Within r²SCAN, ScSrH<sub>5</sub> (C2/c, monoclinic) is found to have a hole eff. mass (8° from a) of 0.76 mₑ, a hole eff. mass (b direction) of 1.0 mₑ and a hole effective mass at 8° from the normal to the ab plane of 1.2 mₑ. Within r2SCAN+rVV10, Cs3Sm2HoTe6 (C2/m) is found to have an a-axis hole effective mass of 0.38 mₑ, a hole eff. mass (b direction) of 0.38 mₑ and a hole effective mass perpendicular to the ab plane of 2.6 mₑ. Y<sub>3</sub>AsO<sub>7</sub> (Cmcm, orthorhombic) was studied in r²SCAN, where its a-axis hole effective mass equals 0.84 mₑ, its hole effective mass along [001] equals 2.5 mₑ and its hole eff. mass (b direction) equals 3.0 mₑ. Al<sub>2</sub>CuBr<sub>8</sub> (C2/m, monoclinic) was studied in r2SCAN+rVV10, where its effective hole mass along a direction tilted 2° from the normal to the b–c plane equals 5.5 mₑ, its hole eff. mass (b direction) equals 13 mₑ and its hole band mass in a direction inclined at 2° to [001] equals 14 mₑ. LaIBrF (R3m, rhombohedral) was studied in r2SCAN+rVV10, where its m<sub>h</sub>* (ab plane) equals 1.1 mₑ and its hole effective mass along [001] equals 13 mₑ. MgGeF6·6H2O (P21/c) was studied in r2SCAN+rVV10, where its hole band mass in a direction inclined at 9° to [001] equals 8.7 mₑ, its hole eff. mass (b direction) equals 41 mₑ and its effective hole mass along a direction tilted 9° from the normal to the b–c plane equals 48 mₑ. Within r2SCAN+U+rVV10, rhombohedral NiSiF6·6H2O (R-3) is found to have a m<sub>h</sub>* (ab plane) of 10 mₑ and a hole effective mass along [001] of 16 mₑ. Within r²SCAN, AgThAsO (P4/nmm, tetragonal) is found to have a m<sub>h</sub>* (ab plane) of 0.18 mₑ and a hole effective mass along [001] of 0.57 mₑ. KZrSnF7 (Pmna) was studied in r²SCAN, where its hole eff. mass (b direction) equals 3.1 mₑ, its hole effective mass along [001] equals 6.4 mₑ and its a-axis hole effective mass equals 9.9 mₑ. UEu<sub>2</sub>K<sub>4</sub>Ge<sub>4</sub>O<sub>16</sub> (P-1, triclinic) was studied in r²SCAN, where its hole effective mass at 17° from the b axis equals 6.4 mₑ and its hole effective mass at 18° from [110] equals 37 mₑ. Within r²SCAN, Al<sub>3</sub>GaO<sub>6</sub> (R-3, rhombohedral) is found to have a m<sub>h</sub>* (ab plane) of 3.2 mₑ and a hole effective mass along [001] of 3.2 mₑ. ZrHfGe<sub>2</sub>O<sub>8</sub> (I-4m2, tetragonal) was studied in r²SCAN, where its m<sub>h</sub>* (ab plane) equals 2.0 mₑ and its hole effective mass along [001] equals 5.7 mₑ. Within r2SCAN+rVV10, GdLi<sub>3</sub>I<sub>2</sub>Br<sub>4</sub> (C2, monoclinic) is found to have a [101] hole mass of 0.38 mₑ, a [10−1] hole mass of 2.2 mₑ and a hole eff. mass (b direction) of 5.9 mₑ. Within r²SCAN, RbErO2 (R-3m) is found to have a m<sub>h</sub>* (ab plane) of 1.7 mₑ and a hole effective mass along [001] of 3.4 mₑ. Within r2SCAN+rVV10, SO<sub>2</sub> (Aea2, orthorhombic) is found to have a hole effective mass along [001] of 1.3 mₑ, a hole eff. mass (b direction) of 1.9 mₑ and an a-axis hole effective mass of 4.5 mₑ. Within r2SCAN+rVV10, C12H16INO2S (P21) is found to have a hole effective mass at 2° from [101] of 9.9 mₑ and a hole eff. mass (b direction) of 18 mₑ.